Calculated properties

a-In–Ga–Zn–O with cation ratio In:Ga:Zn = 2:1:1, In atom (bonded to 5 O; 3.73 Å from the defect) at an O vacancy (charge 0; the missing O was bonded to 1 In and 2 Ga; nearest metals Ga at 1.6 Å, Ga at 1.6 Å, In at 2.1 Å, Zn at 3.2 Å and In at 3.2 Å) by r2SCAN (remark: such values missed their lab check, which had only other elements; a learned potential made the glass; the sign means little, as η is near 1) → ¹¹⁵In NQCC (C_Q) -278 MHz, quadrupole asymmetry parameter η 0.95
amorphous phase of InGaZnO4 (3 K/ps quench), In atom (bonded to 6 O; 3.62 Å from the defect) at interstitial H (charge -1; as H on metal; nearest metals Zn at 1.7 Å, In at 1.8 Å, In at 2.8 Å, Ga at 3.3 Å and Zn at 3.5 Å) by HSE06 on r2SCAN geometries (remark: such values missed their lab check, which had only other elements; a learned potential made the glass; usually not the lowest form at this charge) → ¹¹⁵In NQCC (C_Q) -184 MHz
amorphous In-Ga-Zn oxide (In:Ga:Zn = 3:1:2), In atom (bonded to 5 O; 3.99 Å from the defect) at an O vacancy holding one H (charge +1; as H on metal; the missing O was bonded to 1 In, 1 Ga and 2 Zn; nearest metals Zn at 2.0 Å, Zn at 2.0 Å, In at 2.5 Å, Ga at 2.9 Å and Ga at 3.2 Å) by LAK on r2SCAN geometries (remark: such values missed their lab check, which had only other elements; a learned potential made the glass) → ¹¹⁵In NQCC (C_Q) 179 MHz
a-In–Ga–Zn–O with cation ratio In:Ga:Zn = 1:1:2, In atom (bonded to 5 O and 1 H; to 6 O without the defect; 2.02 Å from the defect) at an O vacancy holding one H (charge -1; as H on metal; the missing O was bonded to 2 In and 2 Zn; nearest metals In at 1.7 Å, Zn at 1.9 Å, Zn at 2.0 Å, Zn at 2.6 Å and Zn at 3.3 Å) by HSE06 on r2SCAN geometries (remark: such values missed their lab check, which had only other elements; a learned potential made the glass; it may ionize in a larger cell; metals trap two of the electrons, and in HSE06 such forms are almost never as stable as charge +1; includes a lasting rearrangement of the glass) → ¹¹⁵In NQCC (C_Q) 208 MHz
a-In–Ga–Zn–O with cation ratio In:Ga:Zn = 1:3:2, In atom (bonded to 4 O and 1 H; to 5 O without the defect; 1.99 Å from the defect) at an O vacancy holding one H (charge +1; as H on metal; the missing O was bonded to 2 In, 1 Ga and 1 Zn; nearest metals In at 2.1 Å, In at 2.2 Å, Ga at 2.2 Å, Zn at 2.6 Å and Zn at 3.6 Å) by HSE06 on r2SCAN geometries (remark: such values missed their lab check, which had only other elements; a learned potential made the glass) → ¹¹⁵In NQCC (C_Q) -137 MHz
amorphous InZnO_x (In/Zn = 1/2), In atom (bonded to 5 O; 2.62 Å from the defect) at an O vacancy (charge +2; the missing O was bonded to 3 In and 2 Zn; nearest metals Zn at 2.2 Å, In at 2.4 Å, In at 2.4 Å, Zn at 2.4 Å and In at 2.6 Å) by LAK on r2SCAN geometries (remark: such values missed their lab check, which had only other elements; a learned potential made the glass) → ¹¹⁵In NQCC (C_Q) 211 MHz
glassy In2O3, In atom (neighbours O at 2.04, 2.06, 2.12, 2.19 and 2.43 Å; nearest metal In at 3.13 Å; 2.64 Å from the defect) at an O vacancy (charge +2; the missing O was bonded to 4 In; nearest metals In at 2.5 Å, In at 2.6 Å, In at 2.6 Å, In at 2.8 Å and In at 3.3 Å) by LAK on r2SCAN geometries (remark: such values missed their lab check, which had only other elements; a learned potential made the glass) → ¹¹⁵In NQCC (C_Q) -316 MHz, quadrupole asymmetry parameter η 0.75
a-In–Ga–Zn–O with cation ratio In:Ga:Zn = 10:1:1, In atom (with a share of the trapped electrons; neighbours O at 2.12, 2.18, 2.31 and 2.33 Å; nearest metal In at 3.03 Å; 3.92 Å from the defect) at interstitial H (charge -1; as a hydroxyl; nearest metals In at 2.6 Å, In at 2.6 Å, In at 2.8 Å, In at 2.9 Å and In at 3.0 Å) by LAK on r2SCAN geometries (remark: such values missed their lab check, which had only other elements; a learned potential made the glass; it may ionize in a larger cell; metals trap two of the electrons, and in HSE06 such forms are almost never as stable as charge +1; includes a lasting rearrangement of the glass) → ¹¹⁵In NQCC (C_Q) 197 MHz, quadrupole asymmetry parameter η 0.42
amorphous In-Zn oxide (In:Zn = 2:1), In atom (bonded to 4 O; to 5 O without the defect; 2.15 Å from the defect) at an O vacancy (charge 0; the missing O was bonded to 3 In and 1 Zn; nearest metals In at 1.7 Å, Zn at 1.8 Å, In at 2.2 Å, In at 3.0 Å and In at 3.3 Å) by HSE06 on r2SCAN geometries (remark: such values missed their lab check, which had only other elements; a learned potential made the glass; it may ionize in a larger cell) → ¹¹⁵In NQCC (C_Q) 228 MHz
amorphous In-Ga-Zn oxide (In:Ga:Zn = 5:1:3), In atom (bonded to 5 O; 3.76 Å from the defect) at an O vacancy (charge +2; the missing O was bonded to 3 In and 1 Zn; nearest metals In at 2.3 Å, In at 2.7 Å, Zn at 2.7 Å, In at 2.8 Å and In at 3.4 Å) by HSE06 on r2SCAN geometries (remark: such values missed their lab check, which had only other elements; a learned potential made the glass; includes a lasting rearrangement of the glass) → ¹¹⁵In NQCC (C_Q) -249 MHz
amorphous In-Ga-Zn oxide (In:Ga:Zn = 3:2:1), In atom (with a share of the trapped electrons; neighbours O at 2.22, 2.24, 2.26, 2.27, 2.30 and 2.58 Å; nearest metal In at 2.89 Å; 4.71 Å from the defect) at interstitial H (charge -1; as a hydroxyl; nearest metals Zn at 2.3 Å, In at 2.5 Å, Ga at 2.6 Å, In at 2.8 Å and In at 3.4 Å) by r2SCAN (remark: such values missed their lab check, which had only other elements; a learned potential made the glass; it may ionize in a larger cell; metals trap two of the electrons, and in HSE06 such forms are almost never as stable as charge +1) → ¹¹⁵In NQCC (C_Q) 177 MHz, quadrupole asymmetry parameter η 0.83
a-In–Ga–Zn–O with cation ratio In:Ga:Zn = 4:2:3, In atom (bonded to 6 O; 3.84 Å from the defect) at interstitial H (charge -1; as H on metal; nearest metals Zn at 1.6 Å, In at 2.1 Å, In at 2.9 Å, In at 3.0 Å and In at 3.1 Å) by r2SCAN (remark: such values missed their lab check, which had only other elements; a learned potential made the glass; usually not the lowest form at this charge) → ¹¹⁵In NQCC (C_Q) -177 MHz, quadrupole asymmetry parameter η 0.47